{"compound": "monoclinic ZrO2", "space_group": "P21/c", "system": "Ga on Zr's site next to a vacancy of O, charge 0, spin 1/2, on the O site with 3 Zr at a mean 2.09 Å, about C1 symmetry, nucleus: O with 4 Zr at 2.11 to 2.28 Å, 4.97 Å from the atom with the most spin", "method": "HSE06", "remark": "this charge is never the stable one", "integrated p spin density inside the atomic PAW sphere [electrons]": 0.003}
{"compound": "β-Si3N4(0001) with 6.0 NH2 and 6.0 NH per nm²", "system": "reaction N-GaMe2* + NH3 + NH3 → N-GaMe(NH2)* + CH4 + NH3 (co-reactant's ligand exchange; following N-H* + GaMe3 → N-GaMe2* + CH4; the grafted Ga is bonded to one N and one NH2 of the surface), 1.50 nm² cell", "method": "rev-vdW-DF2//r²SCAN+rVV10", "remark": "not checked against measurements", "coadsorption energy of the two molecules before reaction (negative when bound) [eV]": -0.80, "E(separated products) − E(separated reactants) at the best site found [eV]": -0.85, "reaction energy ΔEr before product desorption, referenced to the separated reactants [eV]": -0.98}
{"compound": "α-quartz germanium dioxide", "system": "lanthanum interstitial (La(i)), in the lowest form on its migration path", "method": "HSE06", "remark": "a rival form or path lies close; depends on the cell's size; not checked against measurements", "relaxation volume for q = +3, EF at the VBM [Å³]": 17.9, "trace of the relaxation volume tensor for q = +3, EF at the CBM [Å³]": 44.8}
{"compound": "CH2CH2OH adsorbed on the Mo(110) surface precovered with 1.7 × 10^14 C6H6/cm²", "system": "1.75 nm² cell", "method": "r²SCAN+rVV10//rev-vdW-DF2", "remark": "the same calculation in rev-vdW-DF2 missed its lab check on clean surfaces", "formation energy relative to CH4(g), H2O(g) and H2(g) [eV]": 1.20}
{"compound": "diplatinum silicide", "space_group": "#139", "system": "freestanding 2.96 nm (101) film, 27 atomic layers, both faces Pt-terminated and cut 0.82 Å above the next Si layer", "method": "PBEsol on rescaled r²SCAN geometries", "remark": "this method missed its lab check on elements' work functions", "WF [eV]": 5.04}
{"compound": "substitutional Zn on the Ru site in amorphous Ru70Ta30", "system": "mean over sites", "method": "PBEsol on r²SCAN geometries", "remark": "not checked against measurements; a learned potential made the glass; sites were chosen for an easy hop of the host's atom", "binding energy to a neighboring Ru vacancy (positive = attractive) [eV]": 0.22, "migration energy for exchange with a neighbouring Ru vacancy [eV]": 0.17}
{"compound": "interstitial O near the interface of SiO2 on GaN(1-100)", "system": "0.7 Å into the amorphous SiO2 from interface 1, bonded to 2 Ga + 1 Si at charge +2, bonded to 1 Ga + 1 Si at charge -2, Fermi level at the VBM of GaN, against O2 molecules", "method": "r2SCAN", "remark": "one site in one model; includes a wider rearrangement of the stack; the defect moves or rebonds away from this site; not checked against measurements", "E_form(q = +2) [eV]": -0.86, "E_form(q = +1) [eV]": -0.44}
{"compound": "bixbyite indium oxide", "system": "pair made of carbon at the oxygen position and titanium at the indium position (C(O)–Ti(In)), charge +2, spin 1/2, on the In site with 6 O at a mean 2.19 Å, about C1 symmetry, nucleus: Ti with 5 O at 1.97 to 2.07 Å and 1 C at 1.99 Å, part of the defect, 1.99 Å from the atom with the most spin", "method": "DD-PBE0 on HSE06 geometries", "remark": "not checked against measurements", "⁴⁷Ti quadrupolar coupling constant [MHz]": -37.9}
{"compound": "OH-terminated amorphous SiO2 (4.1 OH nm⁻²)", "system": "B atom (in BHO; bonded to O, and to 2 O of the surface) of the adsorbed product of the step O-H* + O-B(OH)2* → (O)2B(OH)* + H2O (earlier: BCl3 binds at O-H and loses Cl as HCl, then H2O replaces the grafted group's Cl with OH, releasing HCl (twice)), coverage 0.69 per nm²", "method": "r²SCAN ΔSCF on r²SCAN+rVV10 geometries", "remark": "its lab check passed, but had no case like this; one small patch, and a learned potential made the glass; the surface is metastable, as it has a lower form; the product may have lower forms", "B 1s core-level binding energy (CLBE, from the surface's pre-adsorption vacuum level, aligned to one measured peak) [eV]": 199.19}
{"compound": "sapphire (alumina)", "system": "pair made of hafnium at the aluminum position and zirconium at the aluminum position (Hf(Al)–Zr(Al)), in its lowest form at each charge", "method": "HSE06", "remark": "the supercell may bias an open shell's anisotropy; not checked against measurements", "formation energy change ΔE_form at the VBM for defect charge +1 and a -1.5% hydrostatic change in cell volume [meV]": 532, "formation energy change ΔE_form at the VBM for defect charge +1 and a +1.5% hydrostatic change in cell volume [meV]": -513, "ΔE_form (-2% biaxial strain, (001) plane, q = +1, EF at VBM) [meV]": 1393, "ΔE_form (+2% biaxial strain, (001) plane, q = +1, EF at VBM) [meV]": -1097, "change in defect formation energy at -1% strain under uniaxial stress along [100] for charge state +1, most favorable orientation, Fermi level at the VBM [meV]": 239, "change in defect formation energy at +1% strain under uniaxial stress along [100] for charge state +1, most favorable orientation, Fermi level at the VBM [meV]": -197}
{"compound": "amorphous Ga2O3", "system": "Ga atom (with a share of the trapped electrons; neighbours O at 1.89, 1.95 and 2.00 Å; nearest metal Ga at 2.48 Å; 1.83 Å from the defect) at an O vacancy holding one H (charge -1; as H on metal; the missing O was bonded to 3 Ga; nearest metals Ga at 1.5 Å, Ga at 1.8 Å, Ga at 2.2 Å, Ga at 3.3 Å and Ga at 3.4 Å)", "method": "LAK on r²SCAN geometries", "remark": "such values missed their lab check; a learned potential made the glass; metals trap two of the electrons; the sign means little, as η is near 1", "quadrupole interaction constant C_Q of the ⁷¹Ga nucleus [MHz]": -18.3, "EFG asymmetry parameter η": 0.96}
{"compound": "scission of surface-bound IrO(CH2CHCH2) into surface-bound IrO and CH2CHCH2 on Ir(100)", "method": "harmonic transition-state theory on optB88-vdW//rev-vdW-DF2", "remark": "the same calculation in rev-vdW-DF2 missed its lab check on barriers; DFT didn't follow the whole path", "log₁₀ of the forward rate constant kf (s⁻¹) at 200 °C": 2.4, "log₁₀ of the forward rate constant kf (s⁻¹) at 300 °C": 4.1, "log₁₀ of the forward rate constant kf (s⁻¹) at 400 °C": 5.3, "log10 of the reverse rate coefficient in s⁻¹ per surface site at 300 °C, for unit coverages of the reacting species": -4.5}
{"compound": "aluminum nitride", "system": "calcium at the aluminum position (Ca(Al)), charge 0, spin 1/2, about Cs symmetry, nucleus: Ca with 5 N at 2.18 to 2.91 Å, part of the defect, 2.22 Å from the atom with the most spin", "method": "r²SCAN on HSE06 geometries", "remark": "the isotropic part lacks core polarization", "⁴³Ca Fermi-contact hyperfine constant [MHz]": -4.02, "anisotropic ⁴³Ca hyperfine constant b (A∥ = a + 2b) [MHz]": -8.49}
{"compound": "pentatitanium trisilicide", "space_group": "#193", "system": "N(i) diffusion, in the fastest direction, along [001], under 1 bar each of NH3 and H2, as if the solution stayed dilute and no compound formed", "method": "RPBE + harmonic transition-state theory on rescaled r²SCAN geometries and vibrations", "remark": "not checked against measurements; beyond the dilute limit, so only a formal value", "log10 permeability in atoms/(m·s) at 100 °C": 20.2, "log10 permeability in atoms/(m·s) at 400 °C": 21.5, "log10 permeability in atoms/(m·s) at 800 °C": 22.3}
{"compound": "CCC on the (10-15) surface of ruthenium precovered with 14.8 oxygen atoms per nm²", "system": "1.35 nm² cell", "method": "rev-vdW-DF2", "remark": "the surface itself rearranges; the layer rearranges into a higher form than its reference, and a lower one may exist; the search may have missed a lower arrangement of the layer", "q_Bader(ads) [e]": -1.12, "work-function difference between the surface with and without the adsorbate [eV]": -0.12, "highest adsorbate normal-mode frequency (harmonic approximation) [1/cm]": 1248}
{"compound": "diamond (carbon)", "system": "pair made of a substitutional aluminum impurity and a substitutional aluminum impurity (Al(C)–Al(C)), charge +1, spin 1/2, about Cs symmetry, nucleus: C with 3 C at 1.50 to 1.53 Å and 1 Al at 1.86 Å, 2.8 Å from the atom with the most spin, mean of 2 alike", "method": "HSE06", "isotropic HFCC for ¹³C [MHz]": 17.4, "dipolar ¹³C hyperfine coupling constant T (A∥ = a_iso + 2T) [MHz]": 8.88, "∫(ρ↑ − ρ↓) dV over the atom's Voronoi cell [electrons]": 0.071, "site-projected net spin of s character (PAW sphere) [electrons]": 0.004, "integrated p spin density inside the atomic PAW sphere [electrons]": 0.046}